Calculations on an Au atom occupying an In lattice site in indium gallium zinc oxide in R3m, no. 160 with DD-RSH-CAM yield a highest thermodynamically stable charge state of 2 e. Calculations on the reaction MoOF4 → MoOF3* + F* (opening one of the surface's Si-O bonds) on methylated amorphous SiO2 (a model of SiOCH), with 2.8 Si-CH3 and 1.4 OH per nm² (1.45 nm² cell) with HSE06-D3(BJ)//r2SCAN+rVV10 (remark: not checked against measurements; one patch of a glass that a learned potential made; the slab may have a lower form) yield a reaction energy from the separated reactants to the adsorbed products of -0.08 eV.